DFT results

With RPBE on r²SCAN geometries, we obtain for the recoil ejection of SiCl from the surface of HCl-modified Si(100) (3.4 HCl nm⁻² added to the bare p(2×2) buckled-dimer surface) (outward momentum normal to the surface imparted to the entire SiCl moiety, attached via 3 Si–Si bonds with its Si lying 1.95 Å beneath the topmost atom, 1.18 nm² simulation cell, 0 K) (remark: the same calculation in r2SCAN missed its lab check on differences between elements' cohesive energies) a frozen-fragment dissociation energy for loss of neutral SiCl of 5.49 eV.